First-principles data

## InGaZnO4 with an amorphous structure, Zn atom (neighbours O at 1.94, 1.96, 1.97 and 2.13 Å; nearest metal Zn at 2.87 Å; 2.11 Å from the defect) at an O vacancy (charge +2; the missing O was bonded to 1 In and 3 Zn; nearest metals Zn at 2.0 Å, Zn at 2.1 Å, In at 2.3 Å, Zn at 2.6 Å and In at 3.2 Å)
HSE06 ΔSCF on r2SCAN geometries results
remark: not checked against measurements; a learned potential made the glass; without the cell's charged background, about 0.2 eV higher per unit of positive charge
core-level Zn 2p binding-energy shift (relative to its element's mean in the defect-free film): 0.27 eV

## a-InZnO (In:Zn = 1:3), Zn atom (neighbours O at 1.96, 1.99 and 2.01 Å; H at 1.78 Å; nearest metal Zn at 2.80 Å; 1.78 Å from the defect) at an O vacancy holding one H (charge +1; as H on metal; the missing O was bonded to 1 In and 3 Zn; nearest metals In at 1.9 Å, Zn at 2.0 Å, Zn at 2.0 Å, Zn at 2.3 Å and Zn at 3.4 Å)
HSE06 ΔSCF on r2SCAN geometries results
remark: not checked against measurements; a learned potential made the glass; includes a lasting rearrangement of the glass; without the cell's charged background, about 0.2 eV higher per unit of positive charge
core-level Zn 2p binding-energy shift (relative to its element's mean in the defect-free film): 0.42 eV

## amorphous oxide with a metal composition of In:Ga:Zn = 2:1:3, Zn atom (neighbours O at 1.93, 1.99, 2.14 and 2.36 Å; H at 1.77 Å; nearest metal Zn at 2.88 Å; 1.77 Å from the defect) at an O vacancy holding one H (charge +1; as H on metal; the missing O was bonded to 2 In and 1 Zn; nearest metals Zn at 1.8 Å, In at 2.0 Å, In at 2.3 Å, In at 3.3 Å and Zn at 3.5 Å)
r2SCAN ΔSCF results
remark: not checked against measurements; a learned potential made the glass; without the cell's charged background, about 0.2 eV higher per unit of positive charge
core-level Zn 2p binding-energy shift (relative to its element's mean in the defect-free film): 0.31 eV

## a-GaZnO (Ga:Zn = 1:1), Zn atom (neighbours O at 1.87, 1.95, 1.96 and 1.97 Å; nearest metal Zn at 3.02 Å), defect-free, quenched sample 1
LAK ΔSCF on r2SCAN geometries results
remark: not checked against measurements; a learned potential made the glass
core-level Zn 2p binding-energy shift (relative to its element's mean in the defect-free film): -0.38 eV

## amorphous oxide with a metal composition of In:Ga:Zn = 5:1:6, nearest metal to an H on metal at an O vacancy holding one H (charge -1; with two electrons trapped on metals)
LAK ΔSCF on r2SCAN geometries results
remark: not checked against measurements; a learned potential made the glass; without the cell's charged background, about 0.2 eV higher per unit of positive charge; most sites may ionize in a larger cell; some sites include a lasting rearrangement of the glass; most sites are probably less stable than at charge +1
core-level Zn 2p binding-energy shift (relative to its element's mean in the defect-free film, mean over 4 sites where that is Zn): 0.08 eV
core-level Zn 2p binding-energy shift (relative to its element's mean in the defect-free film, lowest of 4 sites where that is Zn): -0.11 eV
core-level Zn 2p binding-energy shift (relative to its element's mean in the defect-free film, highest of 4 sites where that is Zn): 0.28 eV

## a-InZnO (In:Zn = 1:1), Zn atom (neighbours O at 1.84, 1.87 and 1.91 Å; nearest metal Zn at 3.02 Å; 3.52 Å from the defect) at interstitial H (charge +1; as a hydroxyl; nearest metals Zn at 2.3 Å, Zn at 2.5 Å, In at 2.6 Å, Zn at 2.9 Å and In at 2.9 Å)
HSE06 ΔSCF on r2SCAN geometries results
remark: not checked against measurements; a learned potential made the glass; without the cell's charged background, about 0.2 eV higher per unit of positive charge
core-level Zn 2p binding-energy shift (relative to its element's mean in the defect-free film): 0.56 eV

## ZnO, vacant Zn site paired with S incorporated on the O sublattice, charge -2, atom: Zn with 3 O at 1.98 to 1.99 Å and 1 S at 2.24 Å, 2.2 Å from the defect
r2SCAN ΔSCF results
remark: such values missed their lab check, which had only other elements
core-level Zn 2p binding-energy shift (relative to the perfect crystal): -0.68 eV
initial-state part of the Zn 2p shift (relative to the perfect crystal): -0.34 eV
final-state (screening) part of the Zn 2p shift (relative to the perfect crystal): -0.34 eV

## amorphous oxide with a metal composition of In:Ga:Zn = 3:1:1, Zn atom (neighbours O at 1.88, 1.93 and 2.00 Å; nearest metal In at 3.00 Å; 2.36 Å from the defect) at an O vacancy (charge +2; the missing O was bonded to 2 In and 2 Zn; nearest metals In at 2.2 Å, In at 2.3 Å, Zn at 2.4 Å, Zn at 2.8 Å and Zn at 3.0 Å)
LAK ΔSCF on r2SCAN geometries results
remark: not checked against measurements; a learned potential made the glass; without the cell's charged background, about 0.2 eV higher per unit of positive charge
core-level Zn 2p binding-energy shift (relative to its element's mean in the defect-free film): 0.57 eV

## amorphous oxide with a metal composition of In:Ga:Zn = 1:1:2, Zn atom (with a share of the trapped electrons; neighbours O at 1.98, 2.00 and 2.12 Å; nearest metal Zn at 2.74 Å; 4.29 Å from the defect) at interstitial H (charge -1; as a hydroxyl; nearest metals Zn at 2.4 Å, Zn at 2.4 Å, Zn at 2.5 Å, Ga at 2.8 Å and In at 3.0 Å)
LAK ΔSCF on r2SCAN geometries results
remark: not checked against measurements; a learned potential made the glass; it may ionize in a larger cell; metals trap two of the electrons, and in HSE06 such forms are almost never as stable as charge +1; without the cell's charged background, about 0.2 eV higher per unit of positive charge
core-level Zn 2p binding-energy shift (relative to its element's mean in the defect-free film): -0.30 eV

## amorphous In-Zn oxide (In:Zn = 5:1), Zn atom (neighbours O at 1.93, 1.95 and 1.95 Å; H at 1.71 Å; nearest metal In at 2.92 Å; 1.71 Å from the defect) at an O vacancy holding one H (charge +1; as H on metal; the missing O was bonded to 1 In and 2 Zn; nearest metals In at 1.8 Å, Zn at 2.1 Å, Zn at 2.7 Å, In at 3.6 Å and In at 3.6 Å)
r2SCAN ΔSCF results
remark: not checked against measurements; a learned potential made the glass; without the cell's charged background, about 0.2 eV higher per unit of positive charge
core-level Zn 2p binding-energy shift (relative to its element's mean in the defect-free film): 0.47 eV

## a-InZnO (In:Zn = 1:2), Zn atom (with a share of the trapped electrons; neighbours O at 1.95, 1.96 and 2.07 Å; nearest metal In at 2.58 Å; 3.04 Å from the defect) at interstitial H (charge -1; as a hydroxyl; nearest metals Zn at 2.3 Å, Zn at 2.4 Å, Zn at 2.5 Å, In at 2.8 Å and Zn at 3.0 Å)
HSE06 ΔSCF on r2SCAN geometries results
remark: not checked against measurements; a learned potential made the glass; metals trap two of the electrons, and in HSE06 such forms are almost never as stable as charge +1; without the cell's charged background, about 0.2 eV higher per unit of positive charge
core-level Zn 2p binding-energy shift (relative to its element's mean in the defect-free film): -0.04 eV

## amorphous oxide with a metal composition of In:Ga:Zn = 4:2:3, Zn atom (neighbours O at 1.92, 1.99 and 2.00 Å; H at 1.58 Å; nearest metal In at 3.02 Å; 1.58 Å from the defect) at an O vacancy holding one H (charge -1; as H on metal; the missing O was bonded to 1 In, 1 Ga and 2 Zn; nearest metals Zn at 1.6 Å, In at 2.0 Å, In at 2.2 Å, Zn at 2.3 Å and Ga at 3.0 Å)
LAK ΔSCF on r2SCAN geometries results
remark: not checked against measurements; a learned potential made the glass; it may ionize in a larger cell; metals trap two of the electrons, and in HSE06 such forms are almost never as stable as charge +1; without the cell's charged background, about 0.2 eV higher per unit of positive charge
core-level Zn 2p binding-energy shift (relative to its element's mean in the defect-free film): -0.13 eV